Simulation summary

r²SCAN+rVV10 run on rhombohedral ordered KBr0.5Cl0.5 (space group R-3m), (10-17) surface finished: surface energy = 0.30 J/m2
r2SCAN run on SrNi2Al9 (space group P6/mmm), (0001) surface, no spin finished: surface energy = 1.15 J/m2
r2SCAN run on tetragonal Zr4PdGa (space group I422), (1 1 0) surface finished: surface energy = 1.84 J/m2
r²SCAN+rVV10 run on CdInAlS4 (space group I-4), (100) surface finished: surface energy = 0.70 J/m2
r²SCAN+rVV10 run on cubic Ti4Cd2N (space group Fd-3m), (2 1 1) surface finished: surface energy = 1.55 J/m2
r²SCAN+rVV10 run on AgAlSnTe4 (space group I-4), (101) surface (remark: may be polar) finished: surface energy = 0.53 J/m2
r2SCAN run on tetragonal MgGa2SiN4 (space group I-42m), (1 0 1) surface finished: surface energy = 2.61 J/m2
r2SCAN run on triclinic Bi8In4CrNb3O28 (space group P1), (0 1 1) surface finished: surface energy = 0.67 J/m2
r2SCAN run on tetragonal SrCu9Si2 (space group I41/amd), (2 1 0) surface finished: surface energy = 1.29 J/m2
r2SCAN run on spinel MgAl2S4, (3 1 0) surface finished: surface energy = 0.60 J/m2
r²SCAN+rVV10 run on trigonal Nb3TeBr3Cl4 (space group P3m1), (01-12) surface (remark: may be polar) finished: surface energy = 0.31 J/m2
r2SCAN run on monoclinic Pb3Fe2Te2O12 (space group Cc), (1 0 0) surface (remark: may be polar) finished: surface energy = 0.78 J/m2
r²SCAN+rVV10 run on monoclinic CuHgInTe3 (space group Cm), (3 1 -2) surface finished: surface energy = 0.41 J/m2
r²SCAN+rVV10 run on rhombohedral Ga7Te10 (space group R32), (21-31) surface (remark: perhaps lowered by a distortion) finished: surface energy = 0.49 J/m2
r²SCAN+rVV10 run on tetragonal ordered In0.5Ga0.5Bi (space group P4/nmm), (1 0 2) surface finished: surface energy = 0.48 J/m2
r²SCAN+D4 run on monoclinic As2Se6S (space group C2/m), (4 0 -1) surface finished: surface energy = 0.27 J/m2